At the DFT (r2SCAN) level, the (110) surface of FeGeSi (Cmce) (no spin) shows a workfunction of 4.95 eV. According to DFT (r2SCAN), Ti$_5$Co$_2$Pd$_{13}$(001) surface (C2/m) has a workfunction of 4.80 eV. According to r2SCAN+rVV10, the (0001) surface of GaSnTe (R-3m) has a workfunction of 4.37 eV. At the DFT (r2SCAN) level, Sc$_4$TiN$_4$(310) surface (I4/m) shows a workfunction of 2.39 eV. At the DFT (r2SCAN) level, Fe$_9$Co$_4$(231) surface (I4/m) shows a workfunction of 4.90 eV. According to DFT (r2SCAN), CrSi$_2$(001) surface (I4/mmm) (no spin) has a workfunction of 4.53 eV. When CrSi2 (P6222) is measured, the work function is 3.78 eV. At the DFT-PBEsol level, Ti$_3$BO(010) surface (Pnma) shows a workfunction of 3.47 eV. At the DFT (r2SCAN) level, Rh$_3$CuAl$_4$(001) surface (P4/mmm) shows a workfunction of 4.75 eV. At the r2SCAN+rVV10 level, Ni$_2$ZrTe$_3$(10$\bar{1}$) surface (P2$_1$/m) shows a workfunction of 4.88 eV. At the DFT (r2SCAN) level, MgCoNi(110) surface (Imma) shows a workfunction of 4.06 eV. At the DFT-PBEsol level, the (111) surface of MoCrRu4ZnAl (P4/mmm) shows a workfunction of 4.55 eV. At the DFT (r2SCAN) level, the (01-12) surface of Ta2Nb6Ge (R-3) shows a workfunction of 3.84 eV. At the r2SCAN+rVV10 level, ZnGeSb$_2$(011) surface (P2$_1$/c) shows a workfunction of 4.33 eV. At the DFT (r2SCAN) level, the (101) surface of Pd6Se (Pnma) shows a workfunction of 4.89 eV. At the DFT (r2SCAN) level, NiPd$_5$P(001) surface (P4/mmm) shows a workfunction of 5.24 eV. According to DFT-PBEsol, Y$_2$Fe$_3$Ru(01$\bar{1}$2) surface (R$\bar{3}$m) has a workfunction of 3.36 eV. At the DFT (r2SCAN) level, NiSi$_2$(111) surface (Fm$\bar{3}$m) (no spin) shows a workfunction of 4.66 eV. Measurements on NiSi2 (Fm-3m) find a work function of 5.03 eV. According to DFT (r2SCAN), SnGe(11$\bar{1}$) surface (P2$_1$/m) has a workfunction of 4.21 eV. At the DFT (r2SCAN) level, Ta$_4$Si$_3$(110) surface (I$\bar{4}$3d) shows a workfunction of 3.80 eV. At the DFT (r2SCAN) level, Heusler Fe$_2$TiSb(111) surface shows a workfunction of 4.29 eV. At the DFT (r2SCAN) level, Pd$_2$TiO$_6$(001) surface (P2/m) shows a workfunction of 7.05 eV. According to DFT (r2SCAN), LuScVFe$_3$(110) surface (P2$_1$3) has a workfunction of 3.58 eV. According to DFT (r2SCAN), Co$_9$B(001) surface (Cmcm) has a workfunction of 4.16 eV. At the DFT (r2SCAN) level, Mn$_2$CoGa(221) surface (P4$_2$/mnm) shows a workfunction of 4.50 eV. According to DFT (r2SCAN), RuRe$_2$O$_6$(103) surface (P4$_2$/mnm) has a workfunction of 4.55 eV. According to DFT (r2SCAN), the (010) surface of Ti3BeO (Cmcm) has a workfunction of 3.79 eV. At the DFT (r2SCAN) level, Co$_2$Pt(10$\bar{1}$2) surface (P$\bar{3}$m1) shows a workfunction of 4.90 eV. At the DFT (r2SCAN) level, MnFeB(170) surface (Cmcm) shows a workfunction of 4.23 eV. According to DFT (r2SCAN), NiTi$_7$N$_8$(102) surface (P2$_1$/m) has a workfunction of 3.30 eV. At the DFT (r2SCAN) level, Mn$_2$Cu(010) surface (Fmmm) shows a workfunction of 3.89 eV. At the DFT (r2SCAN) level, WRe$_2$C$_2$(10$\bar{1}$3) surface (P6$_3$/mmc) shows a workfunction of 4.78 eV. At the DFT-PBEsol level, TiFeAl(001) surface (Cmcm) shows a workfunction of 3.60 eV.